r2SCAN predicts that hexagonal Ta3GdO6 in P6_322, hexagonal has an E_form of -2.9 eV/atom.
r2SCAN predicts that cubic InI in Fm-3m, cubic has a density of 4.73 g cm⁻³, a formation energy with respect to competing phases of 37 meV per atom and a cohesion energy of 2.33 eV/atom. Measurements on InI (Cmcm) find a cohesive energy of 2.35 eV per atom. Measurements on InI (phase not stated) find a density of 5.32 g/cm³ (orthorhombic).
Boltzmann equation in PET-OMat, on a structure that the potential relaxed and DFT didn't gives K2BiNi3O8 in P21/c (temperature: 300) a relative weight of the Wigner coherence term in κ_lat at room temperature (BTE with an ML interatomic potential) of 31.00 %, a MLIP-BTE ratio of four-phonon to total scattering for heat-conducting modes at room temperature of 9.0 %, a phonon mean free path at 50% cumulative lattice thermal conductivity at room temperature (BTE, machine-learning potential) of 5.8 nm, a lattice thermal conductivity along the a axis at room temperature from the Boltzmann transport equation with a machine learning interatomic potential of 1.65 W/mK, a BTE-calculated LTC along the b axis at room temperature using a machine-learning force field (MLFF) of 0.40 W/mK and a c-axis phonon thermal conductivity κ_ph at room temperature (Boltzmann transport equation, MLFF) of 1.65 W/mK.
r2SCAN gives monoclinic VNbP4 in Cm, monoclinic an E_form of -0.7 eV/atom.
PBEsol predicts that hexagonal Os4YCa in P6_3mc, hexagonal has a mean atomic volume of 17 Å³ per atom.
HSE06 with spin-orbit coupling gives wurtzite AgI a ΔE_g (smallest vertical gap minus band gap, HSE06 with SOC) of 0.00 eV and a SOC-induced band gap narrowing (HSE06) of 0.28 eV.
HSE06 gives monoclinic NbTeOF7 in Cm, monoclinic a calculated smallest direct gap of 5.92 eV and a calculated band gap with SOC of 5.73 eV.
Boltzmann equation in r2SCAN+rVV10 gives monoclinic Ga2AuAgTe4 in Pc, monoclinic (temperature: 300) an average relative linewidth ⟨Γ/ω⟩ at room temperature from the r2SCAN phonon Boltzmann equation of 8.69 %.
TASK gives cubic Zn4B6O13 in I-43m, cubic a calculated TASK lowest direct band gap minus fundamental band gap of 0.14 eV.
r2SCAN+U gives La2Np3O8Se in P-3m1 an E_form of -3.6 eV/atom.
r2SCAN gives the (001) facet of tetragonal Ag10Pd5Rh2Hf3 in P4/mmm, tetragonal a γ_surf of 0.9 J m-2.
r2SCAN gives In2ON in P4/mmm a bulk modulus B of 146 GPa.
r2SCAN predicts that tetragonal GeP has a root-mean-square band velocity at E_F of 15.11 10⁵ m/s, a plasma frequency for light polarized along a of 9.81 eV, a plasma energy along the b direction of 9.81 eV and an ω_p (E ∥ c) of 3.11 eV.
Boltzmann equation in r2SCAN predicts that La2GaAlO6 in R-3 (temperature: 300) has a r2SCAN BTE lattice thermal conductivity at room temperature, averaged over x, y and z of 4.83 W/mK, a lattice thermal conductivity along the least conductive direction at room temperature (r2SCAN) of 4.40 W/mK, a ratio of κ_L in the most conductive direction to that in the least conductive at room temperature (Boltzmann transport, r²SCAN) of 1.27, an average relative linewidth ⟨Γ/ω⟩ at room temperature from the r2SCAN phonon Boltzmann equation of 2.65 % and a fraction of the phonon thermal conductivity carried by interband tunneling at room temperature (r2SCAN BTE) of 10.74 %.
r2SCAN gives the (0001) surface of Zr2CH2 in P-3m1 a WF of 3.6 eV.
Boltzmann equation in r2SCAN predicts that MgBeSiO4 in Pnma (temperature: 300) has a r2SCAN BTE lattice thermal conductivity at room temperature, averaged over x, y and z of 24.12 W/mK, a lattice thermal conductivity along the least conductive direction at room temperature (r2SCAN) of 15.9 W/mK, a ratio of κ_L in the most conductive direction to that in the least conductive at room temperature (Boltzmann transport, r²SCAN) of 1.85, an average relative linewidth ⟨Γ/ω⟩ at room temperature from the r2SCAN phonon Boltzmann equation of 0.90 % and a fraction of the phonon thermal conductivity carried by interband tunneling at room temperature (r2SCAN BTE) of 3.00 %.
r2SCAN, of the electrons alone, at long wavelengths gives monoclinic MgCuNaSiS4 in Pc, monoclinic a double refraction of 0.019 and a real part of the refractive index of 2.168.
Boltzmann equation in r2SCAN+rVV10 gives tetragonal ordered ZrRu2Sn0.5Ge0.5 in P4/mmm, tetragonal (temperature: 300) an average relative linewidth ⟨Γ/ω⟩ at room temperature from the r2SCAN phonon Boltzmann equation of 0.30 % and a fraction of the phonon thermal conductivity carried by interband tunneling at room temperature (r2SCAN BTE) of 1.22 %.
r2SCAN predicts that the (111) facet of cubic NiSc in Pm-3m, cubic (spin polarisation off) has a WF of 3.3 eV.
r2SCAN gives orthorhombic HfSc4N5 in Immm, orthorhombic a mean atomic volume of 11 Å³ per atom.
Boltzmann equation in PET-MAD, on a structure that the potential relaxed and DFT didn't, with Cu's mass set to 16 predicts that rhombohedral ScCuO2 in R-3m, rhombohedral (temperature: 300, mass of: Cu, mass: 16.0) has a MLIP-BTE ⟨κ_l⟩ at room temperature with one element assigned a different mass of 27.23 W/mK, a largest eigenvalue of the κ_l tensor at room temperature (Peierls–Boltzmann equation, machine-learned force field, mass of one species rescaled) of 34.58 W/mK, a smallest principal value of the MLIP-based BTE lattice thermal conductivity tensor at room temperature with the mass of one element artificially altered of 23.55 W/mK, a κ_lat anisotropy (max/min) at room temperature from the phonon BTE using an ML potential, with mass substitution on one element of 1.47, an average isotopically pure lattice thermal conductivity at room temperature (BTE, machine-learning potential, atomic mass of one element changed) of 27.35 W/mK and an average fractional linewidth Γ/ω at room temperature from the ML-potential phonon BTE with a fictitious mass for one atomic species of 1.18 %.
r2SCAN predicts that orthorhombic SnHgRa2 in Amm2, orthorhombic has a Λ_50 at room temperature (phonon BTE, r2SCAN) of 14.8 nm and a four-phonon scattering fraction for heat-carrying modes at room temperature from the Boltzmann transport equation with r2SCAN of 13.3 %.
r2SCAN+rVV10 predicts that trigonal BiCa3Te2 in P-3m1, trigonal has a plasma energy along the b direction of 3.11 eV, an ω_p (E ∥ c) of 0.14 eV and a highest Drude plasma frequency along any direction of 3.11 eV.
r2SCAN+U predicts that Nb6V4O11 in P-3m1 has a shear modulus of elasticity of 115 GPa and an elastic modulus of 292 GPa.